First-principles data

Ag2HgSiSeTe3 [Cm] | M06-HF | theoretical band gap 5.35 eV
Ag2MnSbS4 [I-42m] | DFT-r2SCAN | net magnetic moment 0.51 μB per atom
beta-Al2TiO5, -2.4% strain applied along the [010] axis | B1WC | theoretical smallest direct gap 4.804 eV
La2MnO4 [I4/mmm] | DFT-HSE06 | lattice constant a 3.942 Å | lattice constant c 12.96 Å | density 6.541 g/cm³ | mean distance to the nearest neighbour 2.187 Å | shortest distance from O to its first shell of neighbours 1.971 Å | longest distance from O to its first shell of neighbours 2.350 Å
WNbSi [Pmmn] | DFT-r2SCAN | formation energy -0.39 eV per atom
Ge9C [R3m] | DFT-r2SCAN (remark: without LO-TO splitting) | highest zone-center phonon frequency 636 cm⁻¹
Ru3NiAl4 [Pmmm] | BLYP (remark: doubtful: it includes the strain energy of another functional's geometry) | formation energy -0.68 eV per atom
ordered Zr3Se1.5S0.5 [Amm2] | r2SCAN+rVV10 | formation energy -1.29 eV per atom
LiK2AlCl6 [Fm-3m] | SevenNet-0 (machine-learned potential) | bulk modulus 27 GPa
orthorhombic SiS2 | r2SCAN+D3(BJ) | theoretical smallest direct gap 3.506 eV
ordered Mg0.4Zn0.6S0.6Se0.4 [R3m] | DFT (LDA) | volume 21.3 Å³ per atom
Sn5Ge4C3 [P3m1] | PET-OMAD-S (machine-learned potential) | formation energy 0.49 eV per atom
Ta2PtTi3 [R-3m] | WC | theoretical band gap 0.00 eV
PbGe [Imm2] | DFT-PBEsol | density of states within about 0.2 eV of the Fermi level 0.238 states/eV per atom
HfNi2Si2 [I4/mmm] | SevenNet-0 (machine-learned potential) | volume 13.6 Å³ per atom
KFeO6Cl [P312] | TM | formation energy -0.53 eV per atom